Au2CdSiSe4 (space group Pmn2_1, orthorhombic)
functional: MACE-MPA-0+D3(BJ) (machine-learned potential)
minimum optical phonon frequency ω_min at the Γ point (imaginary modes negative): 24.25 1/cm

Al4AsSb3 (space group Amm2)
functional: PBE0
remark: doubtful: it includes the strain energy of another functional's geometry
energy relative to the ordered I-42m structure: 13.53 meV atom⁻¹

La3AgN3 (space group P4/mmm, tetragonal)
functional: DFT (PBEsol)
electronic DOS in a window of about ±0.2 eV centered on the Fermi energy: 0.307 states/eV per atom
isotropic shear modulus μ (Hill approximation): 63.19 GPa
Young's modulus (Voigt–Reuss–Hill average): 161.4 GPa
elastic stiffness coefficient c11: 195.7 GPa
elastic stiffness coefficient c12: 89.52 GPa
elastic stiffness coefficient c13: 64.66 GPa

WGeO4 (space group Pnna), +2% biaxial strain in the (001) plane, other dimensions held
functional: DFT (PBEsol)
strain energy Es: 6.070 meV atom⁻¹
avg. in-plane stress (+ = tension): 3.900 GPa